formula	symmetry	functional	result
BaNd2O5Zn	I4/mcm, tetragonal	DFT (r2SCAN)	one-dimensional rms displacement of Ba atoms at 0 K 0.037 Å; one-dimensional rms displacement of Nd atoms at 0 K 0.031 Å; one-dimensional rms displacement of Zn atoms at 0 K 0.039 Å; one-dimensional rms displacement of O atoms at 0 K 0.062 Å
CaS4Y2	Pnma, orthorhombic	DFT (r2SCAN)	one-dimensional rms displacement of Ca atoms at 0 K 0.054 Å; one-dimensional rms displacement of Y atoms at 0 K 0.040 Å; one-dimensional rms displacement of S atoms at 0 K 0.052 Å
AlBiCa2O6	P2_1/c, monoclinic	DFT (r2SCAN)	one-dimensional rms displacement of Ca atoms at 0 K 0.047 Å; one-dimensional rms displacement of Bi atoms at 0 K 0.026 Å; one-dimensional rms displacement of Al atoms at 0 K 0.044 Å; one-dimensional rms displacement of O atoms at 0 K 0.056 Å
MnSn2	I4/mcm, tetragonal	DFT (r2SCAN)	one-dimensional rms displacement of Mn atoms at 0 K 0.046 Å; one-dimensional rms displacement of Sn atoms at 0 K 0.042 Å
CuGa5O8	F-43m, cubic	DFT (r2SCAN)	one-dimensional rms displacement of Cu atoms at 0 K 0.051 Å; one-dimensional rms displacement of Ga atoms at 0 K 0.037 Å; one-dimensional rms displacement of O atoms at 0 K 0.051 Å
Ag3S2Se2V	Cmm2, orthorhombic	r2SCAN+rVV10	one-dimensional rms displacement of Ag atoms at 0 K 0.055 Å; one-dimensional rms displacement of V atoms at 0 K 0.044 Å; one-dimensional rms displacement of Se atoms at 0 K 0.049 Å; one-dimensional rms displacement of S atoms at 0 K 0.056 Å
half-Heusler BiCePd	-	r2SCAN+rVV10	one-dimensional rms displacement of Ce atoms at 0 K 0.034 Å; one-dimensional rms displacement of Pd atoms at 0 K 0.043 Å; one-dimensional rms displacement of Bi atoms at 0 K 0.032 Å
Zn8Se7S	F-43m	DFT (r2SCAN)	one-dimensional rms displacement of Zn atoms at 0 K 0.048 Å; one-dimensional rms displacement of Se atoms at 0 K 0.042 Å; one-dimensional rms displacement of S atoms at 0 K 0.050 Å
LiAlB14	Imma	DFT (r2SCAN)	one-dimensional rms displacement of Li atoms at 0 K 0.122 Å; one-dimensional rms displacement of Al atoms at 0 K 0.051 Å; one-dimensional rms displacement of B atoms at 0 K 0.050 Å
Sc3Hf5N8	R-3m	DFT (r2SCAN)	one-dimensional rms displacement of Sc atoms at 0 K 0.038 Å; one-dimensional rms displacement of Hf atoms at 0 K 0.027 Å; one-dimensional rms displacement of N atoms at 0 K 0.050 Å
MoO4P	Cmcm, orthorhombic	r2SCAN+U	one-dimensional rms displacement of Mo atoms at 0 K 0.032 Å; one-dimensional rms displacement of P atoms at 0 K 0.038 Å; one-dimensional rms displacement of O atoms at 0 K 0.054 Å
Al2BeS4	I-42m, tetragonal	DFT (r2SCAN)	one-dimensional rms displacement of Be atoms at 0 K 0.069 Å; one-dimensional rms displacement of Al atoms at 0 K 0.051 Å; one-dimensional rms displacement of S atoms at 0 K 0.051 Å
BaLi2Se4Si	I-42m, tetragonal	r2SCAN+rVV10	one-dimensional rms displacement of Li atoms at 0 K 0.100 Å; one-dimensional rms displacement of Ba atoms at 0 K 0.040 Å; one-dimensional rms displacement of Si atoms at 0 K 0.048 Å; one-dimensional rms displacement of Se atoms at 0 K 0.046 Å
B3F3Li2O4	P2_12_12_1, orthorhombic	DFT (r2SCAN)	one-dimensional rms displacement of Li atoms at 0 K 0.087 Å; one-dimensional rms displacement of B atoms at 0 K 0.056 Å; one-dimensional rms displacement of O atoms at 0 K 0.060 Å; one-dimensional rms displacement of F atoms at 0 K 0.071 Å
CrRh2Te4	C2/m, monoclinic	DFT (r2SCAN)	one-dimensional rms displacement of Cr atoms at 0 K 0.047 Å; one-dimensional rms displacement of Rh atoms at 0 K 0.036 Å; one-dimensional rms displacement of Te atoms at 0 K 0.036 Å
Ba2La4CuPtO10	Cmmm	DFT (r2SCAN)	one-dimensional rms displacement of Ba atoms at 0 K 0.040 Å; one-dimensional rms displacement of La atoms at 0 K 0.032 Å; one-dimensional rms displacement of Cu atoms at 0 K 0.038 Å; one-dimensional rms displacement of Pt atoms at 0 K 0.028 Å; one-dimensional rms displacement of O atoms at 0 K 0.063 Å
Ca3SSe2	Immm, orthorhombic	r2SCAN+rVV10	one-dimensional rms displacement of Ca atoms at 0 K 0.051 Å; one-dimensional rms displacement of Se atoms at 0 K 0.042 Å; one-dimensional rms displacement of S atoms at 0 K 0.053 Å
CaCrP2O7	P-1	r2SCAN+U	one-dimensional rms displacement of Ca atoms at 0 K 0.051 Å; one-dimensional rms displacement of Cr atoms at 0 K 0.044 Å; one-dimensional rms displacement of P atoms at 0 K 0.041 Å; one-dimensional rms displacement of O atoms at 0 K 0.059 Å
hexagonal tungsten bronze-type AlF3	-	DFT (r2SCAN)	one-dimensional rms displacement of Al atoms at 0 K 0.042 Å; one-dimensional rms displacement of F atoms at 0 K 0.058 Å
S3V2	P-1, triclinic	DFT (r2SCAN)	one-dimensional rms displacement of V atoms at 0 K 0.046 Å; one-dimensional rms displacement of S atoms at 0 K 0.048 Å
β-Ge3N4	-	DFT (r2SCAN)	one-dimensional rms displacement of Ge atoms at 0 K 0.033 Å; one-dimensional rms displacement of N atoms at 0 K 0.053 Å
CuLa3S7Sn	P6_3, hexagonal	DFT (r2SCAN)	one-dimensional rms displacement of La atoms at 0 K 0.037 Å; one-dimensional rms displacement of Cu atoms at 0 K 0.051 Å; one-dimensional rms displacement of Sn atoms at 0 K 0.038 Å; one-dimensional rms displacement of S atoms at 0 K 0.053 Å
kagome Fe3Sn2	R-3m, rhombohedral	DFT (r2SCAN)	one-dimensional rms displacement of Fe atoms at 0 K 0.044 Å; one-dimensional rms displacement of Sn atoms at 0 K 0.037 Å
EuRu2Si2	I4/mmm, tetragonal	DFT (r2SCAN)	one-dimensional rms displacement of Eu atoms at 0 K 0.035 Å; one-dimensional rms displacement of Ru atoms at 0 K 0.032 Å; one-dimensional rms displacement of Si atoms at 0 K 0.046 Å